First-principles data

Crystal, System, Functional, Remark, Segregation energy from a substitutional site in bulk IrAl (negative if bound) (most stable site) [eV]
Mn substituting for Al at the Σ5 (310)[001] symmetric tilt grain boundary in IrAl with the CsCl structure, A = 0.85 nm² per solute, RPBE, not checked against measurements, -0.01